| Formula | Symmetry | Theory | Result | experimental value |
|---|---|---|---|---|
| orthorhombic Pt$_2$PdNiO$_6$ | Cmmm | r2SCAN+U shifted to the HSE06 gap | zero-frequency electronic refractive index 2.79; high-frequency dielectric constant 7.81; optical constant n at 589 nm 3.06; static electronic birefringence 0.124; Δn at 589 nm 0.290; absorption threshold for vertical transitions at α = 1 μm⁻¹ 2.38 eV | - |
| monoclinic Ga$_4$GeSe$_7$ | Pc | r2SCAN+rVV10 shifted to the HSE06 gap | zero-frequency electronic refractive index 2.62; high-frequency dielectric constant 6.89; optical constant n at 589 nm 2.85; static electronic birefringence 0.094; Δn at 589 nm 0.136; absorption threshold for vertical transitions at α = 1 μm⁻¹ 2.70 eV | - |
| C7H12N4O5 | P21 | r2SCAN+rVV10 shifted to the HSE06 gap | zero-frequency electronic refractive index 1.66; high-frequency dielectric constant 2.76; optical constant n at 589 nm 1.68; static electronic birefringence 0.216; Δn at 589 nm 0.235; V$_d$ 44 | - |
| Sn3O2F2 | Pnma | r2SCAN+rVV10 shifted to the HSE06 gap | zero-frequency electronic refractive index 2.08; high-frequency dielectric constant 4.33; optical constant n at 589 nm 2.20; static electronic birefringence 0.146; Δn at 589 nm 0.210; V$_d$ 11 | - |
| tetragonal CrSr$_3$O$_5$ | I4/mcm | r2SCAN+U shifted to the HSE06 gap | zero-frequency electronic refractive index 1.91; high-frequency dielectric constant 3.65; optical constant n at 589 nm 1.95; static electronic birefringence 0.054; Δn at 589 nm 0.067; V$_d$ 27 | - |
| monoclinic ErCe$_2$K$_3$S$_6$ | C2/m | r2SCAN+rVV10 shifted to the HSE06 gap | zero-frequency electronic refractive index 2.01; high-frequency dielectric constant 4.03; optical constant n at 589 nm 2.06; static electronic birefringence 0.098; Δn at 589 nm 0.116; V$_d$ 23 | - |
| Sr2IrNbO6 | C2/m | r2SCAN shifted to the HSE06 gap | zero-frequency electronic refractive index 2.39; high-frequency dielectric constant 5.71; optical constant n at 589 nm 2.54; static electronic birefringence 0.016; Δn at 589 nm 0.016; V$_d$ 11 | - |
| C10H14Cl2N8O3 | P-1 | r2SCAN+rVV10 shifted to the HSE06 gap | zero-frequency electronic refractive index 1.72; high-frequency dielectric constant 2.94; optical constant n at 589 nm 1.75; static electronic birefringence 0.404; Δn at 589 nm 0.447; V$_d$ 29 | - |
| orthorhombic PbCa$_2$SrS$_4$ | Imma | r2SCAN+rVV10 shifted to the HSE06 gap | zero-frequency electronic refractive index 2.39; high-frequency dielectric constant 5.72; optical constant n at 589 nm 2.53; static electronic birefringence 0.011; Δn at 589 nm 0.015; V$_d$ 13 | - |
| monoclinic MgTe$_3$O$_8$ | C2/c | r2SCAN shifted to the HSE06 gap | zero-frequency electronic refractive index 2.16; high-frequency dielectric constant 4.68; optical constant n at 589 nm 2.24; static electronic birefringence 0.169; Δn at 589 nm 0.197; V$_d$ 21 | - |
| tetragonal Mg$_2$GeS$_4$ | I-42m | r2SCAN shifted to the HSE06 gap | zero-frequency electronic refractive index 2.06; high-frequency dielectric constant 4.26; optical constant n at 589 nm 2.13; static electronic birefringence 0.043; Δn at 589 nm 0.045; V$_d$ 22 | - |
| Rb4H4Te2O10·10H2O | P-1 | r2SCAN shifted to the HSE06 gap | zero-frequency electronic refractive index 1.55; high-frequency dielectric constant 2.41; optical constant n at 589 nm 1.57; static electronic birefringence 0.027; Δn at 589 nm 0.029; V$_d$ 57 | - |
| triclinic Cu$_2$Mn$_3$VP$_6$O$_{24}$ | P1 | r2SCAN+U shifted to the HSE06 gap | zero-frequency electronic refractive index 1.92; high-frequency dielectric constant 3.70; optical constant n at 589 nm 2.04; static electronic birefringence 0.111; Δn at 589 nm 0.124; absorption threshold for vertical transitions at α = 1 μm⁻¹ 2.41 eV | - |
| MnPdTeO6 | P-31c | r2SCAN+U shifted to the HSE06 gap | zero-frequency electronic refractive index 2.46; high-frequency dielectric constant 6.05; optical constant n at 589 nm 2.79; static electronic birefringence 0.247; Δn at 589 nm 0.310; absorption threshold for vertical transitions at α = 1 μm⁻¹ 2.49 eV | - |
| beta-ZnPrPO | R-3m | r2SCAN shifted to the HSE06 gap | zero-frequency electronic refractive index 2.77; high-frequency dielectric constant 7.70; optical constant n at 589 nm 3.03; static electronic birefringence 0.022; Δn at 589 nm 0.061; absorption threshold for vertical transitions at α = 1 μm⁻¹ 2.69 eV | - |
| MnOF | Imma | r2SCAN+U shifted to the HSE06 gap | zero-frequency electronic refractive index 1.88; high-frequency dielectric constant 3.52; optical constant n at 589 nm 1.94; static electronic birefringence 0.532; Δn at 589 nm 0.623; V$_d$ 18 | - |
| trigonal HgBiNaF$_6$ | P3 | r2SCAN shifted to the HSE06 gap | zero-frequency electronic refractive index 1.74; high-frequency dielectric constant 3.02; optical constant n at 589 nm 1.77; static electronic birefringence 0.007; Δn at 589 nm 0.006; V$_d$ 40 | - |
| trigonal ReTlNaCl$_6$ | P-31c | r2SCAN+rVV10 shifted to the HSE06 gap | zero-frequency electronic refractive index 1.90; high-frequency dielectric constant 3.61; optical constant n at 589 nm 1.98; static electronic birefringence 0.017; Δn at 589 nm 0.026; V$_d$ 12 | - |
| orthorhombic VRaSe$_3$ | Cmc2$_1$ | r2SCAN+rVV10 shifted to the HSE06 gap | zero-frequency electronic refractive index 3.81; high-frequency dielectric constant 14.5; optical constant n at 589 nm 2.96; static electronic birefringence 0.657; Δn at 589 nm 0.235; absorption threshold for vertical transitions at α = 1 μm⁻¹ 0.55 eV | - |
| orthorhombic titanium dioxide (TiO$_2$) | Pnma | r2SCAN shifted to the HSE06 gap | zero-frequency electronic refractive index 1.92; high-frequency dielectric constant 3.69; optical constant n at 589 nm 1.98; static electronic birefringence 0.043; Δn at 589 nm 0.047; V$_d$ 23 | TiO2 (anatase, I41/amd): refractive index = 2.55 (powder); TiO2 (phase not stated): size of the birefringence = 0.287 (single crystal); TiO2 (rutile, P42/mnm): electronic permittivity = 7.37 (weighted mean over directions) |
| rhombohedral NbLaCa$_2$O$_6$ | R3 | r2SCAN shifted to the HSE06 gap | zero-frequency electronic refractive index 1.99; high-frequency dielectric constant 3.95; optical constant n at 589 nm 2.03; static electronic birefringence 0.051; Δn at 589 nm 0.055; V$_d$ 33 | - |
| orthorhombic ordered Mg$_{0.4}$Cd$_{0.2}$Zn$_{0.4}$Se | Imm2 | r2SCAN+rVV10 shifted to the HSE06 gap | zero-frequency electronic refractive index 2.31; high-frequency dielectric constant 5.35; optical constant n at 589 nm 2.46; static electronic birefringence 0.006; Δn at 589 nm 0.023; absorption threshold for vertical transitions at α = 1 μm⁻¹ 2.62 eV | - |
| trigonal Mg$_2$Na$_{14}$S$_9$ | P-3 | r2SCAN shifted to the HSE06 gap | zero-frequency electronic refractive index 1.82; high-frequency dielectric constant 3.30; optical constant n at 589 nm 1.88; static electronic birefringence 0.006; Δn at 589 nm 0.007; V$_d$ 17 | - |
| Na3YBr6 | P21/c | r2SCAN+rVV10 shifted to the HSE06 gap | zero-frequency electronic refractive index 1.78; high-frequency dielectric constant 3.18; optical constant n at 589 nm 1.82; static electronic birefringence 0.008; Δn at 589 nm 0.010; V$_d$ 31 | - |
| trigonal Rb$_3$BiP$_2$O$_8$ | P-3m1 | r2SCAN shifted to the HSE06 gap | zero-frequency electronic refractive index 1.70; high-frequency dielectric constant 2.88; optical constant n at 589 nm 1.72; static electronic birefringence 0.009; Δn at 589 nm 0.010; V$_d$ 45 | - |
| monoclinic NpO$_3$F$_2$ | C2/m | r2SCAN shifted to the HSE06 gap + spin-orbit coupling | zero-frequency electronic refractive index 2.05; high-frequency dielectric constant 4.21; optical constant n at 589 nm 2.35; static electronic birefringence 0.879; Δn at 589 nm 1.350; absorption threshold for vertical transitions at α = 1 μm⁻¹ 1.93 eV | - |
| orthorhombic USm$_2$S$_5$ | Pnma | r2SCAN shifted to the HSE06 gap | zero-frequency electronic refractive index 2.70; high-frequency dielectric constant 7.30; optical constant n at 589 nm 2.94; static electronic birefringence 0.154; Δn at 589 nm 0.098; absorption threshold for vertical transitions at α = 1 μm⁻¹ 1.68 eV | - |
| monoclinic C$_{10}$H$_{11}$NO$_2$ | P2$_1$ | r2SCAN+rVV10 shifted to the HSE06 gap | zero-frequency electronic refractive index 1.70; high-frequency dielectric constant 2.90; optical constant n at 589 nm 1.74; static electronic birefringence 0.159; Δn at 589 nm 0.185; V$_d$ 27 | - |
| rhombohedral ordered Cs$_{0.5}$Rb$_{0.375}$K$_{0.125}$H | R-3m | r2SCAN+rVV10 shifted to the HSE06 gap | zero-frequency electronic refractive index 1.67; high-frequency dielectric constant 2.78; optical constant n at 589 nm 1.72; static electronic birefringence 0.002; Δn at 589 nm 0.002; V$_d$ 15 | - |
| orthorhombic calcium pentafluoroaluminate (CaAlF$_5$) | P2$_1$2$_1$2$_1$ | r2SCAN shifted to the HSE06 gap | zero-frequency electronic refractive index 1.42; high-frequency dielectric constant 2.02; optical constant n at 589 nm 1.42; static electronic birefringence 0.003; Δn at 589 nm 0.003; V$_d$ 120 | - |
| monoclinic Ni$_2$Cd$_2$PbO$_6$ | C2/m | r2SCAN+U shifted to the HSE06 gap | zero-frequency electronic refractive index 2.23; high-frequency dielectric constant 4.96; optical constant n at 589 nm 2.35; static electronic birefringence 0.044; Δn at 589 nm 0.072; absorption threshold for vertical transitions at α = 1 μm⁻¹ 2.73 eV | - |
| monoclinic NpFeO$_4$ | P2$_1$/c | r2SCAN+U shifted to the HSE06 gap | zero-frequency electronic refractive index 2.53; high-frequency dielectric constant 6.41; optical constant n at 589 nm 2.63; static electronic birefringence 0.286; Δn at 589 nm 0.139; absorption threshold for vertical transitions at α = 1 μm⁻¹ 1.38 eV | - |